HoAsO4 (I41/amd), element: As, hole: whole; r2SCAN, with a whole hole; first inflection of the As K edge with a whole hole 11891.3 eV; first peak of the As K edge with a whole hole 11892.5 eV; cross-section at the first peak of the As K edge with a whole hole 0.0561 Mb; tallest peak of the As K edge with a whole hole 11892.5 eV